Computed values

With r²SCAN, we obtain for La3YO6 (Ia-3) (at T = 600 K) a cubic anharmonic force as a percentage of the harmonic force at classical thermal displacements of 21, a percent of heat-carrying phonon scattering due to four-phonon processes of 5 and a Wigner coherence term as a percentage of total κL of 21.

Calculations on Ca3Al2N4 (P21/c) with r²SCAN yield a wavenumber of the most intense infrared band of 603 cm⁻¹, an infrared intensity IIR of the strongest IR-active phonon of 1173 km/mol, a total integrated IR intensity of 9372 km/mol and an ωLO,max of 911 cm⁻¹.

Calculations on LaNi2In (Pmma) with r²SCAN yield a phonon cut-off frequency ν_max of 232 cm⁻¹, a mean phonon frequency of 128 cm⁻¹, a Debye temperature from the mean lattice vibrational frequency of 245 K, a largest frequency gap in the phonon band structure of 0 cm⁻¹, a ZPVE of 23.8 meV per atom and a constant-volume specific heat capacity at 298 K of 0.259 kJ/(kg K).

With r2SCAN+rVV10, we obtain for K2ThSeS2 (C2/m) (at 300 K) a κL,a of 2.0 W/mK, a lattice thermal conductivity along the b axis of 1.7 W/mK and a c-axis lattice thermal conductivity of 1.2 W/mK.